formula  symmetry  system  functional  remark  result
tetragonal Be$_{12}$Ti  No. 139  neutral vacant Ti site, supercell size: 52 atoms, chemical potential limit: Be-rich  DFT (LDA)  doubtful: it includes the strain energy of another functional's geometry  defect formation enthalpy ΔH$_f$ 2.5 eV
orthorhombic ordered Si$_6$Sn$_{0.5}$Ge$_{0.5}$C$_5$  No. 38  -  DFT (PBEsol)  -  calculated bandgap 0.0 eV